Within LDA, the (101) surface of CoNiSi4 (P4/mmm) (6.2 Å film) (remark: doubtful: it includes the strain energy of another functional's geometry) is found to have an E$_{surf}$ of 1.59 J m⁻². The (1 1 0) surface plane of tetragonal MnFeNi$_2$ (P4mm) (5.2 Å thick film) was studied in PET-OMat-S (machine-learned potential), where its E$_{surf}$ equals 2.35 J m⁻². rhombohedral Sb$_2$STe$_2$ (R3m) was studied in MACE-MPA-0+D3(BJ) (machine-learned potential), where its modulus of rigidity (Hill average) equals 19.16 GPa, its E$_{Hill}$ equals 50.64 GPa, its C$_{11}$ equals 75.59 GPa, its C$_{12}$ equals 32.19 GPa, its C$_{13}$ equals 37.24 GPa and its C$_{33}$ equals 61.33 GPa. Within GGA-PBE, tetragonal NbMoAl$_6$ (P4/mmm) (remark: doubtful) is found to have an electronic DOS in a window of about ±0.4 eV centered on the Fermi energy of 0.385 states/eV per atom. monoclinic ordered Ta$_{0.25}$Nb$_{0.75}$S$_2$ (P2/m) was studied in PBE+D3(BJ), where its lattice parameter a equals 5.754 Å, its lattice parameter b equals 3.325 Å and its lattice constant c equals 12.04 Å. Within SCAN, a neutral Sb vacancy (next to 4 Al) in GaAl2Sb3 (P3m1) (24-atom cell, from the pure elements) (remark: doubtful: it includes the strain energy of another functional's geometry) is found to have a defect formation energy of 3.89 eV. Within GGA-PBEsol, a (001) film of TiSi (about 10 Å thick, with Al for the outermost Si) is found to have an electron work function of 4.26 eV. Within GGA-PBEsol, a neutral single vacancy in rhombohedral In (R$\bar{3}$m) (periodic cell with 27 atoms) is found to have an electronic DOS in a window of about ±0.4 eV centered on the Fermi energy of 0.445 states/eV per atom. rhombohedral Na$_2$TaNbO$_6$ (R3) was studied in GGA-PBE (remark: doubtful: it includes the strain energy of another functional's geometry), where its E$_f$ equals -2.60 eV atom⁻¹. A neutral O self-interstitial in tetragonal IrO$_2$ (P4$_2$/mnm) (periodic cell with 24 atoms) was studied in GGA-PBEsol, where its electronic DOS in a window of about ±0.4 eV centered on the Fermi energy equals 0.461 states/eV per atom. The (11-20) surface of In3Ga2PAs4 (R3m) (8.4 Å film) was studied in GGA-PBE, where its ⟨d$_{NN}$⟩ equals 2.522 Å, its film thickness t from the outermost nuclear positions equals 7.161 Å and its separation of the closest pair of atoms equals 2.466 Å. Within GGA-PBE, the (1 1 1) surface plane of cubic CaF$_2$ (18.8 Å thick film) is found to have an ionisation energy of 8.00 eV. In the lab, CaF2 (Fm-3m) shows an ionisation energy of 11.96 eV (printed as work function, counted from valence band top). Within SCAN, Cl replacing S in cubic Li$_3$NbS$_4$ (P$\bar{4}$3m) (1-in-16 replacement) is found to have a M$_{tot}$ per cell of 1 μ_B and a largest local spin magnetic moment μ$_{spin}$ of 0.648 μ_B. Within r²SCAN, a neutral Ir-on-Pd antisite (7-fold site) in IrPd2NiGe2 (P21/m) (24-atom cell) is found to have an electronic DOS in a window of about ±0.4 eV centered on the Fermi energy of 0.435 states/eV per atom. The (10$\bar{1}$0) surface plane of rhombohedral TiTaC$_2$ (R$\bar{3}$m) (4.5 Å thick film) was studied in GGA-PBE, where its electron work function equals 4.36 eV. Cd replacing Bi (3-fold site) in rhombohedral Bi$_2$InGaO$_6$ (R3) (1-in-6 replacement) was studied in GGA-PBE (remark: doubtful), where its lattice constant c equals 14.93 Å. Neutral interstitial H in TaV$_2$ Laves phase (Fd$\bar{3}$m) (24-site supercell, μ_V at the V-rich limit) was studied in MACE-MPA-0 (machine-learned potential), where its defect formation energy equals -0.48 eV. Within GGA-PBEsol, neutral interstitial O in zinc-blende ZrC (periodic cell with 32 atoms) is found to have a calculated maximum bandgap in the neighbourhood of the Fermi energy of 0.458 eV and a calculated energy gap between occupied and unoccupied states of 0.000 eV. Within GGA-PBE, the (0 1 0) surface plane of monoclinic In$_4$AlP$_4$Sb (Cm) (8.4 Å thick film) is found to have a CBM depth below vacuum of 3.88 eV. orthorhombic Ca$_8$BiSb$_3$O$_2$ (Amm2) was studied in SevenNet-0 (machine-learned potential), where its aggregate shear-wave velocity V$_S$ equals 2.303 km s⁻¹ and its elastic Debye temperature θ$_D$ equals 257.1 K. A neutral O vacancy (next to 4 Zn) in CdZn2O3 (P3m1) (24-atom cell, from the pure elements) was studied in MACE-MPA-0+D3(BJ) (machine-learned potential), where its defect formation energy equals 4.39 eV. Within PET-OMAD-S (machine-learned potential), rhombohedral HfSiC$_2$ (R3m) is found to have an average volume per atom of 13.0 Å³/atom. A neutral N monovacancy in tetragonal TiN (I4/mmm) (32-atom supercell at -4.5% equibiaxial strain parallel to (001), N-rich growth conditions) was studied in GGA-PBEsol (remark: doubtful: it includes the strain energy of another functional's geometry), where its defect formation energy equals 2.44 eV. The (1 1 0) surface plane of tetragonal LaC$_2$ (13.8 Å thick film) was studied in GGA-PBEsol, where its electron work function equals 2.52 eV.